First-principles data

According to optB88-vdW//r²SCAN+rVV10, aniline adsorbed on NH2-covered SiO2(101) in the α-cristobalite phase with an areal density of 4.9 NH2/nm² (1.63 nm² cell) (remark: not checked against measurements; the slab has a lower form; the surface is metastable, as it has a lower form) has an energy change on adsorption of the intact molecule (negative if bound) of -0.82 eV.
According to ωB97M-V//r²SCAN+rVV10, tetrakis(dimethylamido)hafnium adsorbed on a full inhibitor layer of dichlorodimethylsilane (bound by SiMe2Cl2 + H* → SiC2H6Cl* + HCl; 2.6 per nm²) on a-Si3N4 slab terminated by NH2 (4.3 nm⁻²) and NH (4.3 nm⁻²) (1.16 nm² cell) (remark: not checked against measurements; one patch of a glass that a learned potential made; the slab has a lower form) has an energy change on adsorption of the intact molecule (negative if bound) of -0.88 eV.
According to rev-vdW-DF2//r²SCAN+rVV10, H2O adsorbed on a full inhibitor layer of acetylacetone (enol) (bound by Hacac + OH* → C5H7O2* + H2O; 3.6 per nm²) on amorphous Al2O3 with 7.2 OH per nm² (1.11 nm² cell) (remark: r2SCAN+rVV10 missed its lab check on layers' densities and losses; one patch of a glass that a learned potential made; the slab has a lower form) has an energy change on adsorption of the intact molecule (negative if bound) of -0.81 eV.
At the optB88-vdW//r²SCAN+rVV10 level, Mo(CO)6 adsorbed on a full inhibitor layer of butylamine (bound by BuNH2 → C4H10N* + ½ H2; 6.1 per nm²) on bare W(110) (1.48 nm² cell) (remark: not checked against measurements) shows an energy change on adsorption of the intact molecule (negative if bound) of -0.45 eV.
At the rev-vdW-DF2//r²SCAN+rVV10 level, (2,4-dimethylpentadienyl)(ethylcyclopentadienyl)ruthenium adsorbed on a full inhibitor layer of pyridine (bound by pyridine → pyridine*; 2.5 per nm²), less one molecule per cell, on bare Ru(0001) surface (1.57 nm² cell) (remark: not checked against measurements) shows an energy change on adsorption of the intact molecule (negative if bound) of -1.01 eV.
According to ωB97M-V//r²SCAN+rVV10, hexamethyldisilazane adsorbed on amorphous HfO2 surface with an OH density of 6.7 nm⁻² (1.19 nm² cell) (remark: not checked against measurements; one patch of a glass that a learned potential made) has an energy change on adsorption of the intact molecule (negative if bound) of -1.14 eV.